Computed values

r2SCAN+U predicts that VUF6 (space group Fm-3m) has an E_form of -3.60 eV/atom. PBE gives IrHf2Ge (space group P2_1/m) an E_form of -0.68 eV/atom. r2SCAN+D4 gives Ga2HfTe4 (space group P3m1) a mass density of 6.26 g/cm3 and an energy relative to competing phases of 7 meV atom⁻¹. r2SCAN+rVV10 predicts that Bi2Ba2Ra7S6 (space group Imm2) has an average volume per atom of 41.4 Å³/atom. r2SCAN+rVV10 gives Nb3KO2N4 (space group C2/c) a total magnetic moment per atom of 0.00 μB per atom. r2SCAN predicts that CaTlF5 (space group P4/nbm) has a mass density of 6.68 g/cm3 and an E_coh of 4.14 eV/atom. PBE gives Ru3Sc3P2N (space group P-62m) a total magnetic moment per atom of 0.00 μB per atom. r2SCAN predicts that Pt2Sc7Te2 (space group Imm2) has a compression modulus of 83 GPa. r2SCAN gives LiPb2GdS4 (space group I4/mmm) a computed direct band gap of 1.19 eV. r2SCAN gives double perovskite InBiCs2Br6 a mass density of 4.31 g/cm3, an energy relative to competing phases of 52 meV atom⁻¹ and an E_coh of 2.75 eV/atom. BEEF-vdW against the same structure predicts that KBS2O8 (space group P1) (compare: structure) has a ΔE(BEEF-vdW) vs. the trial's reported lower-lying structure of 57 meV atom⁻¹. r2SCAN gives Gd2CF2 (space group P-3m1) a compression modulus of 119 GPa. r2SCAN+rVV10 predicts that MnZr3N (space group Cmcm) (spin-restricted) has a mass density of 7.10 g/cm3, an E_coh of 6.01 eV/atom and a DOS at E_F of 0.75 per eV per atom. r2SCAN+U predicts that ReCoCa2O6 (space group P2_1/c) has an average volume per atom of 11.6 Å³/atom. r2SCAN gives AgSm3C (space group Pm-3m) (remark: 4f levels left out) a computed E_g of 0.00 eV. r2SCAN+rVV10 predicts that Na2B3O (space group I4/mmm) has an average volume per atom of 10.0 Å³/atom. r2SCAN gives Ni3Ta3B2P (space group P-62m) an E_form of -0.66 eV/atom. r2SCAN gives double perovskite NbCoSr2O6 (space group Fm-3m) a mass density of 6.01 g/cm3, an energy relative to competing phases of -18 meV atom⁻¹ and an E_coh of 5.94 eV/atom. LDA gives GaTi2C MAX phase (compare: mixture) a volume V calculated within the local density approximation (LDA) of 12.98 Å³/atom and an energy of formation ΔE_f (DFT-LDA) of -0.836 eV/atom. r2SCAN predicts that KBF4 (space group P4/n) has a total magnetic moment per atom of 0.00 μB per atom. rev-vdW-DF2 gives Pd3S4Cl2 (space group C2/m) an average volume per atom of 20.2 Å³/atom. DD-r2SCANH with spin-orbit coupling gives PdK2BrF3 (space group Amm2) a computed E_g of 4.31 eV. PBE gives Fe5V2 (space group P6/mmm) an E_form of -0.02 eV/atom. r2SCAN+U predicts that CrYbTeO6 (space group P-31c) has a total magnetic moment per atom of 0.00 μB per atom.